DFT results

According to WC, Hf₂N₃Ti (space group #12) (C2/m order) (remark: doubtful: it includes the strain energy of another functional's geometry) has a ΔEf of -2.12 eV per atom.
At the DFT-r2SCAN level, C₇Ta₄Ti₂W (space group #8) (-1.6% biaxial strain in the (001) plane) shows a cell volume per atom of 10.5 A^3/atom.
At the PBE0@PBE level, H3AlO3 (space group P212121) (+1% biaxial strain in the (001) plane) shows a calculated min. direct gap of 8.253 eV.
According to DFT-r2SCAN, C₃NTi₄ (space group #221) (+1.6% biaxial strain in the (001) plane) has a DOS within ~0.2 eV of EF of 0.208 states/eV per atom.
At the DFT-PBE level, Ca₃Ga₂N₄ (space group #15) shows a mean bond length between the Ga site and its 4 nearest neighbours of 2.012 Å.
According to HSE06@PBE, ordered CdS₀.₅Se₀.₅ (space group #156) has a calculated min. direct gap of 1.454 eV.
According to DFT-PBE, O₄SiTi (space group #216) (remark: doubtful) has a directionally averaged hole effective mass (harmonic mean) of 1.686 m0.
According to DFT (LDA), AuScZn2 (space group Fm-3m) has a ΔEf of -0.54 eV per atom.